Formula & Symmetry & Case & Theory & Result \\
\hline
Be4SO3 & P-43m & - & PBEsol & direction-averaged optical dielectric constant 3.936; n_avg (long-wavelength limit, mean over directions) 1.984; Δn (ne − no) 0.000 \\
BaLaSn2O6 & Fm-3m & on the lattice of BaLaAl2O6 & r2SCAN & nearest-neighbor distance averaged over all atoms 2.083 Å; mean bond length between the Sn site and its 6 nearest neighbours 1.924 Å \\